First-principles data

Task: estimate the GGA-PBE result for KYbCl$_{3}$ (Pnma, #62).
Answer: net moment 0.00 μB per atom

Task: estimate the r²SCAN result for ReOs$_{6}$ (P6$_{3}$/m, #176).
Answer: net moment 0.00 μB per atom

Q: What does r²SCAN give for Cu$_{3}$Co$_{3}$O$_{8}$ (P$\bar{4}$m2, #115)?
A: The net moment is 0.00 μB per atom.

Task: estimate the r²SCAN+U+rVV10 result for ordered W$_{0.5}$Mo$_{0.5}$Cl$_{2}$ (Cm, #8).
Answer: net moment 0.00 μB per atom

Q: What does r²SCAN+rVV10 give for Mn$_{2}$RhS$_{4}$ (Imma, #74)?
A: The net moment is 0.00 μB per atom.

Q: What does r²SCAN give for TmCuS2 (Pnma) (remark: 4f moments left out)?
A: The net moment is 0.00 μB per atom.

Q: What does r²SCAN+U give for MgCoF$_{5}$ (C2/c, #15)?
A: The net moment is 0.00 μB per atom.

Task: estimate the r²SCAN+rVV10 result for NbTe$_{4}$ (P4/mcc, #124).
Answer: net moment 0.00 μB per atom

Q: What does r²SCAN+rVV10 give for NbNI (P4/nmm, #129)?
A: The net moment is 0.00 μB per atom.

Q: What does HSEsol give for SrYAgSe$_{3}$ (Cmcm, #63)?
A: The net moment is 0.00 μB per atom.

Task: estimate the r²SCAN+rVV10 result for NaTe$_{4}$ (P$\bar{1}$, #2).
Answer: net moment 0.00 μB per atom

Task: estimate the r²SCAN+rVV10 result for Cs$_{3}$TaS$_{4}$ (P2$_{1}$3, #198).
Answer: net moment 0.00 μB per atom